Simulation summary

zinc monoxide, oxygen-site vacancy, charge +1, spin 1/2, about C3v symmetry, nucleus: Zn with 4 O at 1.96 to 2.01 Å, 5.26 Å from the atom with the most spin, mean of 3 alike
functional: HSE
remark: this charge is never the stable one; the isotropic part lacks core polarization
isotropic ⁶⁷Zn hyperfine coupling a: 2.21 MHz
axial ⁶⁷Zn hyperfine coupling b (A∥ = a + 2b): 0.24 MHz

[Zn(H<sub>2</sub>O)<sub>6</sub>]²⁺ + S<sub>2</sub>O<sub>3</sub>²⁻ = [Zn(S<sub>2</sub>O<sub>3</sub>)(H<sub>2</sub>O)<sub>5</sub>] + H<sub>2</sub>O (aqueous), ligand, in any protonation state: thiosulfate
functional: ωB97M-V/C-PCM//B3LYP-D4 with no outer waters
remark: the same calculation in ωB97M-V/SMD missed its lab check
log10 of the binding constant at 25 °C: 13.3

glassy SiO<sub>2</sub>, one CO2 molecule, at one cell's lowest site, centred 3.17 Å from the nearest atom of the undisturbed glass, closest contact O to O 3.04 Å, at rest
functional: r²SCAN+rVV10
remark: a learned potential made the glass
harmonic wavenumber of the guest with the glass held still (7th highest mode): 60 cm-1
harmonic wavenumber of the guest with the glass held still (8th highest mode): 50 cm-1
harmonic wavenumber of the guest with the glass held still (9th highest mode): 40 cm-1

H<sub>2</sub>F<sub>3</sub>⁻-mediated Si–N bond breaking in the Si(NHSiH<sub>3</sub>)<sub>2</sub>(OH)-NHSiH<sub>3</sub> cluster model of silicon nitride in water, 3 further explicit waters, etchant at 1 mol/L, an alternative to the lowest path found, associative path
functional: ωB97M-V/SMD//B3LYP-D4
remark: this method missed its lab check; ωB97M-V's Si-N barriers are far below those from measured etch rates
Gibbs energy barrier at 25 °C (largest rise from the reactants or any minimum reached first): 39.7 kJ/mol

Ir/O/Ir sandwich with fcc (001) leads and an O coverage of 15.2 atoms/nm², listed from the bottom up, close-packed rows parallel
functional: LAK + Landauer transport
remark: the same calculation in r2SCAN missed its lab check on sharp joins of pure metals; an idealized interface; a lower structure may exist
specific resistance: 1.07 fΩ m²
mean electron reflection probability: 67.9 %
Landauer conductance per area: 0.6366 ×10¹⁵ S/m²

slab model of the orthorhombic Pca21 HfO<sub>2</sub> (101) surface (free-standing, 8 cation layers), polar axis c, with 3 × (O replaced by NH) on each face per 36 Å² cell
functional: r²SCAN+rVV10
remark: not checked against measurements; it may have no barrier to the lower form; only metastable
effective coordination number in cation layer 7 (counted from the polarization's positive face): 6.3
effective coordination number in cation layer 8 (counted from the polarization's positive face): 5.1

single gas-phase pair of neutral Ar and Ru atoms, lowest electronic state found, head-on collision, by centre-of-mass energy
functional: scalar-relativistic CCSD(T)
remark: not checked against measurements; less sure, as one determinant describes the pair poorly
distance of closest approach (at 1 eV): 2.248 Å

SiO<sub>2</sub>/4H-SiC (polar faces), Si atom (bonded to 1 O at 1.61 Å and 3 C at 1.84 to 1.98 Å; 2.2 Å from the defect's centre; 0.2 Å into the 4H-SiC from the interface at the C face (000-1) of 4H-SiC) at interstitial C (charge +2; 2.3 Å into the 4H-SiC from the interface at the C face (000-1) of 4H-SiC) in a stack
functional: PBEsol ΔSCF on HSE06 geometries
remark: atoms' shifts narrowly missed their lab check; one small model of the interface; the frozen core made Si's shifts 12% too large in test molecules
core-level Si 2p binding-energy shift (relative to the same atom without the defect): 2.02 eV
initial-state part of the Si 2p shift (relative to the same atom without the defect): 1.92 eV
final-state (screening) part of the Si 2p shift (relative to the same atom without the defect): 0.10 eV

amorphous indium gallium zinc oxide with an atomic ratio of In:Ga:Zn = 3:2:1, Ga atom (bonded to 4 O; 2.41 Å from the defect) at interstitial H (charge +1; as a hydroxyl; nearest metals Ga at 2.4 Å, In at 2.6 Å, In at 2.9 Å, In at 2.9 Å and In at 3.1 Å)
functional: HSE06 on r²SCAN geometries
remark: such values missed their lab check; a learned potential made the glass; includes a lasting rearrangement of the glass
quadrupole coupling C_Q of ⁷¹Ga: 20.9 MHz

aqueous Si-O bond rupture in the Si(NHSiH<sub>3</sub>)(OSiH<sub>3</sub>)(OH)-OSiH<sub>3</sub> cluster model of Si oxynitride with HF<sub>2</sub>⁻ as the etching species, 3 further explicit waters, etchant at 1 mol/L, associative path
functional: B3LYP-D4/C-PCM
remark: this method missed its lab check
Gibbs energy rise at 25 °C (between the two points that set ωB97M-V's barrier): 55.2 kJ/mol

elemental silicon in Fd-3m, cleavage through a sheet of Al on Si sites in the (111) plane, 1.95 Al per nm² or 1 per 4 primitive cells of the plane, neutral cell, cut between atomic planes 2.36 Å apart
functional: r²SCAN
remark: not checked against measurements; may depend on the slab's thickness; less certain, as the guest may lift the face's reconstruction
change in the relaxed work of separation per Al atom (its segregation energy from the crystal to the new surface, negative if it embrittles): -0.89 eV
relative change in the relaxed work of separation (from the pure crystal's): -9.2 %
relaxed work of separation (both faces together): 2.75 J/m²

gas-phase dissociative electron attachment e⁻ + Ir(iPr-amd) → Ir + iPr-amd⁻, iPr-amd: N,N'-diisopropylacetamidinato
functional: B2GP-PLYP-D3(BJ)//ωB97X-D3(BJ)
remark: not checked against measurements; includes a large, rough spin-orbit shift
thermochemical threshold energy at 0 K: 1.51 eV

aluminum- and scandium-doped Pca2_1 ZrO<sub>2</sub> with the two dopants on 6.25% and 6.25% of the cation sites respectively and 3.12% of the O sites vacant for charge compensation, stress-free, one quasi-random Zr28Al2Sc2O62 cell, uniform polarization reversal through the tetragonal structure
functional: HSE06 on r²SCAN+rVV10 geometries
remark: not checked against measurements; a more distorted form of the stress-free polar phase is lower; the tetragonal structure is distorted; the reversed state isn't stable
barrier to reach the tetragonal phase: 11.9 meV per formula unit

clean (010) face of orthorhombic NiSi (Pnma, shortest axis b), surface Si atom (bonded to 4 Ni and Si, and to F of the adsorbate; 0.1 Å above the adsorbate-free surface's top heavy atom; one of 3 alike) beside reacted SF6 (split into F3S (on Ni) and 3 × F (on Si)), coverage 0.89 per nm²
functional: RPBE ΔSCF on r²SCAN+rVV10 geometries
remark: its lab check passed, but had no case like this; the thin slab distorts; the surface is metastable, as it has a lower form; other products may be lower
core-level Si 2p3/2 binding energy (from the Fermi level, calibrated to one measured line): 100.10 eV
core-level Si 2p3/2 binding-energy shift (relative to the substrate's own line): 0.43 eV

wurtzite-structure GaN containing 12.5 at.% magnesium and 12.5 at.% zirconium relative to total cations, stress-free, one quasi-random Ga36Mg6Zr6N48 cell, uniform polarization reversal through the layered hexagonal structure
functional: HSE06 on r²SCAN+rVV10 geometries
remark: not checked against measurements
switching barrier: 278.0 meV per formula unit

vapor-phase conversion of Cu(acac)2 and Zn(C<sub>2</sub>H<sub>5</sub>)<sub>2</sub> into Cu(C<sub>2</sub>H<sub>5</sub>)(acac) and Zn(C<sub>2</sub>H<sub>5</sub>)(acac) via exchange of ligands, acac: acetylacetonate
functional: PW6B95-D3(BJ)//ωB97X-D3(BJ)
remark: not checked against measurements; the saddle lies below the separated products
activation enthalpy at 298 K (from separated reactants, doublet path): -24.1 kJ/mol

4H-SiC in P63mc, interstitial B, 4H polytype, charge +3, atom: C with 1 B at 1.74 Å and 4 Si at 1.93 to 2.05 Å, 1.7 Å from the defect
functional: PBEsol ΔSCF on r²SCAN geometries
remark: such values missed their lab check
core-level C 1s binding-energy shift (relative to the same site in the perfect crystal): 2.12 eV
core-level C 1s binding-energy shift (relative to the mean over C's sites in the perfect crystal): 2.14 eV

gaseous GaMe2(O2CH), name: (formato)dimethylgallium
functional: ωB97M-V without VV10//ωB97X-D3(BJ)
remark: not checked against measurements
mean static electronic polarizability: 10.4 Å³

bond-breaking step that turns adsorbed CH<sub>2</sub>CHCCH into adsorbed CH<sub>2</sub>CHCC plus hydrogen adatom on Al/Ir-terminated IrAl(110)
functional: RPBE//rev-vdW-DF2
activation barrier from the adsorbed reactant: 1.37 eV
energy of the transition state relative to the gas-phase reactant: -0.40 eV

the gas-phase dissociation ClCO → CCl + O
functional: ωB97M-V//ωB97X-D3(BJ)
remark: not checked against measurements
bond dissociation energy at 0 K: 7.24 eV

CHCHCHCCH adsorbed on Si-terminated hexagonal MoSi2(10-11)
functional: RPBE//rev-vdW-DF2
remark: the same calculation in rev-vdW-DF2 missed its lab check
formation energy (against CH4(g) and H2(g)): 6.85 eV

wurtzite AlN with Ca on 8.33% of the cation sites and Zr on 8.33% of the cation sites, (0001) film at -1% biaxial strain, one quasi-random Al40Ca4Zr4N48 cell, single domain
functional: DFT-LDA
remark: the same calculation in r2SCAN+rVV10 missed its lab check
piezoelectric constant d33,f of a clamped film (along its normal): 5.59 pm/V

amorphous InGaZnO4 (cooled at 270 K/ps), O atom (bonded to 3 In and 1 Zn at 2.01 to 2.19 Å), defect-free, quenched sample 3
functional: r²SCAN
remark: such values missed their lab check; a learned potential made the glass; the sign means little, as η is near 1
quadrupole coupling C_Q of ¹⁷O: -2.55 MHz
field-gradient asymmetry η: 0.90

interstitial H atom in the vicinity of the a-ZrO<sub>2</sub>/a-Al<sub>2</sub>O<sub>3</sub> interface, 2.2 Å into the amorphous Al2O3 from interface 1, bonded to 1 O at charge +1, bonded to 1 Al at charge -1
functional: HSE
remark: one site in one model; a metastable level; the H stays a proton, with its electrons on the stack's own atoms; this method missed its lab check
transition level above valence band of amorphous Al2O3 (0/-1): 3.33 eV
transition level below conduction band of amorphous Al2O3 (0/-1): 2.10 eV